Computed values

| Formula | Symmetry | Method | E_f [eV atom⁻¹] |
|---|---|---|---|
| Al-Ni-Pt compound Al9NiPt5 | #146 | r2SCAN | -1.00 |